Computed values

compound & space group & case & method & remark & result \\
\hline
P in place of one Ru atom 4.2 Å below the Ru(0001) surface & - & - & rev-vdW-DF2 & this method missed its lab check on pure metals & E$_{form}$(P_Ru) with respect to PH$_{3}$(g) − 3/2 H$_{2}$(g) and solid Ru 0.27 eV \\
pair of neutral Si and S atoms in vacuum & - & collision treated classically, repulsive wall only, lowest state found, as a function of relative translational energy & scalar-relativistic CCSD(T) & not checked against measurements & transport cross section at 100 eV 2.99 Å²; transport cross section at 300 eV 1.59 Å²; transport cross section at 1000 eV 0.724 Å² \\
hydroxylated monoclinic HfO$_{2}$($\bar{1}$11) slab carrying 2.3 terminal OH groups, 2.3 bridging OH groups and 2.3 H$_{2}$O molecules per square nanometer & - & band of the bend of OH bonded to two Hf (the higher in wavenumber of 2 such; 3 modes per cell), in-plane cell area of 1.3 nm² & rev-vdW-DF2 & such values missed their lab check in r2SCAN+rVV10 & intensity-weighted centroid of the harmonic frequencies 923 cm-1 \\
Cl_O in the TaN(001)/m-HfO$_{2}$(001)/TaN(001) stack & - & 2.2 Å from the outermost atomic plane of the electrode at interface 1, coordinated by 2 Hf and 1 Ta, 7.5×10¹³ cm⁻² & r²SCAN & one site in one model; not checked against measurements & formation energy with E$_{F}$ at the electrode Fermi level, relative to Cl$_{2}$ and O$_{2}$ molecules 4.65 eV \\
Zr4Al3 & P6/mmm & interstitial Zr, having pushed one Al off its site & r2SCAN + dilute-defect thermodynamics & not checked against measurements & effective energy of formation of the defect at low temperature, stoichiometric crystal 5.03 eV \\
gas-phase bond fission of SbCl$_{2}$Br yielding SbClBr + Cl & - & - & PBE0-D3(BJ)//ωB97X-D3(BJ) & not checked against measurements & BDE at 0 K 3.32 eV \\
a-InGaZnO$_{4}$ cooled at a rate of 270 × 10¹² K/s & - & O atom (neighbours Ga at 1.86 Å (which has 4 O), In at 2.10 Å (5 O), In at 2.15 Å (5 O)), defect-free, melt-quenched sample 1, broadened by 1 eV, energy scale aligned to the experimental peak of ZnO & r2SCAN with half a core hole & not checked against measurements; a learned potential made the glass & X-ray absorption cross-section σ at O K-edge peak 1 of 2 0.79 Mb; X-ray absorption cross-section σ at the 2nd of 2 O K-edge peaks 1.23 Mb \\
the gas-phase reaction MoOCl4 + Si(OH)(OSiH3)3 → MoO(OSi(OSiH3)3)Cl3 + HCl & - & second reactant: a molecular model of a lone silanol; surface modeled: silica & transition-state theory with Eckart tunneling on PW6B95-D3(BJ)//ωB97X-D3(BJ) & not checked against measurements & log10 of the bimolecular rate constant in cm³/(molecule·s) at 100 °C (high-pressure limit) -17.3; log10 of the bimolecular rate constant in cm³/(molecule·s) at 200 °C (high-pressure limit) -17.2; log10 of the bimolecular rate constant in cm³/(molecule·s) at 300 °C (high-pressure limit) -17.1; log10 of the bimolecular rate constant in cm³/(molecule·s) at 400 °C (high-pressure limit) -17.0 \\
w-Al$_{0.67}$Sc$_{0.33}$N:La with La at 8.33% of cation sites & - & zero stress, one Al$_{28}$Sc$_{16}$La$_{4}$N$_{48}$ special quasirandom structure (SQS) & r2SCAN+rVV10 & - & average effective coordination number of Al 4.0; average length of bonds to Al 1.918 Å; average effective coordination number of Sc 4.0; average length of bonds to Sc 2.095 Å; average effective coordination number of La 4.0; average length of bonds to La 2.339 Å \\
Ga-terminated GaAs(001)/HfO$_{2}$ heterostructure & - & O atom (bonded to 2 Ga at 1.90 Å and 1 Hf at 2.08 Å; at the interface) in a stack & PBEsol ΔSCF on HSE06 geometries & atoms' shifts narrowly missed their lab check; one small model of the interface & O 1s CLS vs. mean BE inside a-HfO$_{2}$ 0.29 eV; initial-state component of the oxygen 1s chemical shift from the mean peak position inside the amorphous HfO$_{2}$ 0.63 eV; final-state part of the O 1s CLS (vs. a-HfO$_{2}$ interior mean) -0.34 eV \\
diamond cubic Si & - & Zn$_{\mathrm{Si}}$, total spin moment of 1 μB in the -1 charge state and 0 μB in the -2 charge state & DD-r2SCAN & the carrier changes its orbital on the way; this level is far from its measurements; from an extrapolated curve; such barriers missed their lab check, and real ones can be far lower & classical hole capture barrier at charge -2 from the configuration coordinate diagram 0.75 eV \\
RuTi & Pm$\bar{3}$m, cubic & H$_{\mathrm{i}}$, H absorbed from H$_{2}$ gas into its preferred site, coordinated to 2 Ru and 2 Ti & r²SCAN & not checked against measurements & E$_{sol}$ (no ZPE) 0.50 eV; zero-point-corrected energy of solution ΔE$_{sol}$ 0.60 eV \\
gas-phase dissociative electron attachment e⁻ + Ir(CO)(CNMe) → Ir(CO)⁻ + CNMe & - & CNMe: methyl isocyanide & PBE0-D3(BJ)//ωB97X-D3(BJ) & not checked against measurements; includes a large, rough spin-orbit shift & thermochemical onset at 0 K 1.28 eV \\
alpha-quartz SiO$_{2}$ & - & P$_{\mathrm{Si}}$, chemical potentials referenced to the elemental phases & HSE06 & not checked against measurements & defect formation energy E^f for a mid-gap Fermi level 2.71 eV; most stable charge state with the Fermi level at midgap 1 e; formation energy at the VBM for charge state +1 -1.20 eV; formation energy at the VBM for charge state -1 10.56 eV \\
bare Mo(110) surface & - & reaction [C4H7O]* + MoCl5 → Cl* + [C4H7O]MoCl4* at a full inhibitor layer of butanal (bound by butanal → C4H7O* + ½ H2; 5.9 per nm²), surface cell area 1.54 nm², p = 10 Pa & transition-state theory on rev-vdW-DF2//r2SCAN+rVV10 & not checked against measurements; each molecule is taken to wait as the bound ion; no saddle was found; the adsorbed precursor is ionized, so this holds only at about one per cell; the product can fall back, so it assumes a further step that takes 1 s; the products lie above the transition state; with estimated vibrations & log10 of the site-normalized net reaction rate in s⁻¹ at 250 °C, with competing channels neglected -19.5; log10 of the site-normalized net reaction rate in s⁻¹ at 400 °C, with competing channels neglected -18.3; log10 of the site-normalized net reaction rate in s⁻¹ at 550 °C, with competing channels neglected -17.6 \\
SiF$_{3}$ + rearranged NiPr$_{2}$⁺ + 2e⁻ channel in the electron ionization of gas-phase SiF$_{3}$(NiPr$_{2}$) & - & - & ωB97M-V//ωB97X-D3(BJ) & not checked against measurements & thermochemical onset at 0 K 9.68 eV \\
w-ZnO:Cd with Cd at 50% of cation sites & - & cell relaxed to zero stress, single Zn$_{24}$Cd$_{24}$O$_{48}$ SQS, all units switched together via the layered hexagonal phase & r2SCAN+rVV10 & - & anion switching displacement relative to the cations (mean) 1.230 Å; path-averaged Z* per anion -2.01 e \\
gas-phase reaction SeH(NHtBu) → SeH(NH2) + Me2C=CH2 & - & - & transition-state theory on r2SCAN-D4//PBE0-D3(BJ) & not checked against measurements & base-10 logarithm of the high-pressure limiting rate constant (in s⁻¹) at 200 °C -11.7; base-10 logarithm of the high-pressure limiting rate constant (in s⁻¹) at 300 °C -7.2; base-10 logarithm of the high-pressure limiting rate constant (in s⁻¹) at 400 °C -4.1 \\
amorphous ternary oxide containing indium and gallium in a mole ratio of 1 to 2 & - & In atom (bonded to 6 O at 2.09 to 2.62 Å), pristine structure from quench run 2 & r2SCAN with semicore states & such values missed their lab check, which had only other elements; a learned potential made the glass & nuclear quadrupole interaction constant C_Q(¹¹⁵In) 258 MHz \\
4H-SiC & P6$_{3}$mc, hexagonal & O$_{\mathrm{C}}$, C site with quasi-cubic stacking, spin magnetic moments of 1 μB in the +1 charge state and 0 μB in the 0 charge state, with the +1 state in a metastable atomic configuration & r²SCAN & from an extrapolated curve; such barriers missed their lab check, and real ones can be far lower & classical hole capture barrier at charge 0 from the configuration coordinate diagram 0.08 eV \\
CH$_{3}$CCH$_{2}$_ads → CH$_{3}$CCH_ads + H_ads on aluminum-terminated theta-phase CuAl$_{2}$(001) & - & - & harmonic transition-state theory on optB88-vdW//rev-vdW-DF2 & the same calculation in rev-vdW-DF2 missed its lab check on barriers & base-10 logarithm of the forward reaction rate constant in s⁻¹ at 200 °C 3.2; base-10 logarithm of the forward reaction rate constant in s⁻¹ at 300 °C 5.0; base-10 logarithm of the forward reaction rate constant in s⁻¹ at 400 °C 6.3; log10(k$_{rev}$/s⁻¹) at 300 °C, per site at unit coverages 7.6 \\
the gas-phase dissociative electron attachment e⁻ + MoOS2 → MoS2 + O⁻ & - & - & B2GP-PLYP-D3(BJ)//ωB97X-D3(BJ) & not checked against measurements; spin-contaminated & thermochemical onset at 0 K 4.89 eV \\
Si dangling-bond defect backed by Ge, O and Si, one each, near the interface of HfO$_{2}$/SiO$_{2}$ on Si$_{0.75}$Ge$_{0.25}$(001) strained to Si & - & 0.6 Å into the Si0.75Ge0.25 from interface 1, the upper (001) face of Si0.75Ge0.25 against SiO2, total charge -1, reaction: Si-H → H in one of that atom's back bonds & r2SCAN + transition-state theory with a kT/h prefactor & one path at one site in one model; a carrier stays in the bands, so the reacting atoms have another charge; the same calculation in HSE06 missed its lab check & log10 of the zero-point-energy-corrected forward reaction frequency in Hz (s⁻¹) at 125 °C -13.8; log10 of the zero-point-energy-corrected forward reaction frequency in Hz (s⁻¹) at 400 °C -2.6 \\
bare Cu(111) surface & - & H2O adsorbed on a full inhibitor layer of acetylacetone (enol) (bound by Hacac → C5H7O2* + ½ H2; 2.7 per nm²), surface cell area 1.48 nm², p = 10 Pa & transition-state theory on optB88-vdW//r2SCAN+rVV10 & r2SCAN+rVV10 missed its lab check on layers' densities and losses; includes a rearrangement of the surface & common logarithm of the fraction of sites occupied by the intact molecule at equilibrium at 250 °C, disregarding reactions -6.2 \\